Computed values

With revTPSS, we obtain for Nb6WC2O5 (P3m1) (on the lattice of Nb6WC2N5) a D(E) averaged from about 0.4 eV below to about 0.4 eV above E_F of 0.397 states/eV per atom.
With DFT (PBEsol), we obtain for monoclinic Si₂TiW (No. 6) (+0.8% uniaxial deformation along [100]) a D(E) averaged from about 0.4 eV below to about 0.4 eV above E_F of 0.562 states/eV per atom, an E(ε) − E(0) of 0.973 meV atom⁻¹ and a tension-positive uniaxial stress of 2.836 GPa.
With r2SCAN meta-GGA, we obtain for Ba2Sr2Sn3Si5 (Cm) (-1% biaxial strain in the (001) plane) a D(E) averaged from about 0.4 eV below to about 0.4 eV above E_F of 0.164 states/eV per atom, an E(ε) − E(0) of 2.346 meV atom⁻¹ and an average in-plane stress (σ_xx + σ_yy)/2 (tensile > 0) of -1.273 GPa.
With r2SCAN meta-GGA, we obtain for orthorhombic N₆Nb₅Ta (No. 44) (-2% uniaxial deformation along [001]) a D(E) averaged from about 0.4 eV below to about 0.4 eV above E_F of 0.102 states/eV per atom, an E(ε) − E(0) of 7.703 meV atom⁻¹ and a tension-positive uniaxial stress of -10.95 GPa.
With r2SCAN meta-GGA, we obtain for tetragonal HfNbO₄ (No. 141) (remark: doubtful) a D(E) averaged from about 0.4 eV below to about 0.4 eV above E_F of 0.628 states/eV per atom.
Calculations on TaW3S2Se6 (Pm) (+1.5% uniaxial strain along [001]) with PBE+D3(BJ) yield a D(E) averaged from about 0.4 eV below to about 0.4 eV above E_F of 0.255 states/eV per atom, an E(ε) − E(0) of 0.764 meV atom⁻¹ and a tension-positive uniaxial stress of 0.965 GPa.
Calculations on trigonal HfTi₂W₈Zr (No. 156) with r2SCAN+rVV10 yield a D(E) averaged from about 0.4 eV below to about 0.4 eV above E_F of 0.510 states/eV per atom.
Calculations on orthorhombic GeTiZr (No. 63) with DFT (PBEsol) yield a D(E) averaged from about 0.4 eV below to about 0.4 eV above E_F of 1.149 states/eV per atom, a G_VRH of 66.59 GPa, an aggregate Young's modulus Y (VRH) of 171.0 GPa, a frequency of the highest optical mode at Γ in the computed cell of 295.0 1/cm, an isotropic Poisson ratio (VRH) of 0.284 and a v_L (polycrystal) of 5.798 km/s.
With r2SCAN meta-GGA, we obtain for tetragonal AlLa₃O₉Ti₂ (No. 123) ((100) biaxial strain, ε_∥ = +2%, ε_⊥ = 0) a D(E) averaged from about 0.4 eV below to about 0.4 eV above E_F of 0.356 states/eV per atom, an E(ε) − E(0) of 13.38 meV atom⁻¹ and an average in-plane stress (σ_xx + σ_yy)/2 (tensile > 0) of 8.609 GPa.
With r2SCAN meta-GGA, we obtain for monoclinic GeSiW (No. 8) (+0.8% uniaxial deformation along [001]) a D(E) averaged from about 0.4 eV below to about 0.4 eV above E_F of 0.155 states/eV per atom.
Calculations on monoclinic Li₂CuO₂ (lithium cuprate) (No. 15) with revPBE yield a D(E) averaged from about 0.4 eV below to about 0.4 eV above E_F of 0.506 states/eV per atom and a maximum spin magnetic moment on a single atom of 0.000 Bohr magnetons. Experiment gives Li2CuO2 (Immm) an ordered moment of 0.92 μB (for Cu, very low temperature).
Calculations on trigonal Mo₂PtS₈Ti (No. 156) (biaxially strained by +2% in the (0001) plane) with optB88-vdW yield a D(E) averaged from about 0.4 eV below to about 0.4 eV above E_F of 0.317 states/eV per atom.
With DFT (PBE), we obtain for rhombohedral Fe₂InO₄ (No. 166) (FM) a D(E) averaged from about 0.4 eV below to about 0.4 eV above E_F of 0.432 states/eV per atom, a spin polarization around the Fermi energy of -81.45 % and a maximum spin magnetic moment on a single atom of 3.878 Bohr magnetons.
Calculations on monoclinic S₄TaW (No. 6) (lattice parameters set to WReS₄ values) with r2SCAN+rVV10 yield a D(E) averaged from about 0.4 eV below to about 0.4 eV above E_F of 0.406 states/eV per atom.
Calculations on hexagonal AlC₄SiTi₆ (No. 187) (-3% uniaxial deformation along [11-20]) with DFT-LDA yield a D(E) averaged from about 0.4 eV below to about 0.4 eV above E_F of 0.310 states/eV per atom, an E(ε) − E(0) of 12.78 meV atom⁻¹ and a tension-positive uniaxial stress of -11.65 GPa.
With PBE+D3(BJ), we obtain for orthorhombic B₅GaN₃P₃ (No. 38) (pressurized to 0.5 GPa) a D(E) averaged from about 0.4 eV below to about 0.4 eV above E_F of 0.023 states/eV per atom.